DFT results

## Rb3SmY2Se6 (C2/m, no. 12)
HSE results
remark: 4f levels left out
computed band gap: 2.7 eV